DFT results

Within r²SCAN, Cu2SnBr5 [I4/m] is found to have a ΔE_f of -0.55 eV/atom.
silver tetrachlorogallate [P2₁/c, no. 14] was studied in r2SCAN+rVV10, where its self-trapping energy for holes equals 0.71 eV, its depth of the in-gap state of the self-trapped hole equals 1.53 eV and its activation energy for hole hopping equals 0.27 eV.
Rh5AgSn2 [I41/amd] was studied in r²SCAN, where its volume per atom equals 15.5 Å3/atom.
Within DD-r2SCANH, SiCH2 [P3m1] is found to have a lowest direct band-to-band transition energy minus band gap in DD-r2SCANH of 1.19 eV.
Hf₄AsTe₇ [P3m1, no. 156] was studied in r²SCAN, where its K_0 equals 23 GPa.
Within HSE06+D3, Mg5Te4Se [R3m] is found to have a ΔE_f of -1.10 eV/atom.
Within r²SCAN, interstitial O in YBCO6.5 [Pmmm, no. 47] is found to have an interstitial oxygen binding energy of 1.02 eV, an effective volume of one added oxygen atom of -0.7 Å3, a total magnetic moment of the cell with one extra O atom relative to the pristine cell of 0.01 μ_B and an abs(ΔV) for one added O atom of 0.7 Å3.
Within r2SCAN+U, the (10-11) surface of Mg3Mn3V4O16 [R32] (remark: may be polar) is found to have a surface energy σ of 0.97 J/m2.
Within r²SCAN, the Re₃Co (303̄1) surface [P6₃/mmc, no. 194] is found to have a workfunction of 5.03 eV.
the Ru₄Ta₃O₁₄ (102) surface [P4₂/mnm, no. 136] was studied in r²SCAN, where its surface energy σ equals 1.75 J/m2.
The (001) surface of Co9Ga8Sb2 [P4/mmm] was studied in r²SCAN, where its surface energy σ equals 0.03 J/m2.
Ba₃PdV₄(PO₄)₈ [C2/m, no. 12] was studied in r2SCAN+U, where its net magnetic moment μ equals 0.00 μ_B/atom.
Within r2SCAN+rVV10, CaTh₂N₃ [P3̄m1, no. 164] is found to have a net magnetic moment μ of 0.00 μ_B/atom.
Na₅TlCo₂Hf₂V₆O₂₄ [C2, no. 5] was studied in r²SCAN, where its ΔE_f equals -2.52 eV/atom.
the Zr₄Mn₃Fe₃Co₂ (011) surface [Amm2, no. 38] was studied in r²SCAN, where its surface energy σ equals 2.24 J/m2.
Within HSE06, Na₂Si₇As₆ [P2₁/m, no. 11] is found to have a calculated E_g (direct) of 1.25 eV.
Within r²SCAN, Mg₅Ti₂Nb₂C₃O₆ [P3̄m1, no. 164] is found to have a Wulff-averaged surface energy of 1.28 J/m2, a dominant facet family's share of the equilibrium crystal shape (ECS) area of 100 %, a flatness of the Wulff construction of 1, an elongation of the equilibrium crystal shape of 1, a sphericity (Wulff construction) of 0.81 and an energy of formation of a 5 nm nanocrystal of -2.089 eV/atom.
Bi2SF4 [Cmcm] was studied in HSE06, where its calculated energy gap equals 2.97 eV.
Within r²SCAN, Cs₂BaMgH₆ [Fm3̄m, no. 225] is found to have a ΔE_f of -0.37 eV/atom.
Within r²SCAN, the Zr₄AlC₂ (101̄1) surface [P6₃/mmc, no. 194] is found to have a workfunction of 3.35 eV.
Ge2Ta2O9 [C2/c] was studied in r²SCAN, where its ε_elec from r2SCAN equals 4.79.
the Ti₅Pt₂B₈ (001) surface [Pmmm, no. 47] was studied in r²SCAN, where its E_ad of H using r²SCAN equals -0.79 eV, its ΔE_ads(OH) at the r²SCAN level equals -0.47 eV and its r2SCAN adsorption energy of H relative to that of OH equals -0.31 eV.
CsRbLiGaAs₂ [C2/m, no. 12] was studied in HSE06+D3, where its calculated E_g (direct) equals 1.95 eV, its calculated band gap with SOC equals 1.65 eV, its D_calc equals 4.74 g/cm^3 and its energy above the convex hull of competing phases equals 9 meV per atom.
A neutral Cd vacancy in MgCdIn2As2Te2 [Pmn21] (Cd-rich) was studied in r²SCAN, where its E_f equals 2.58 eV.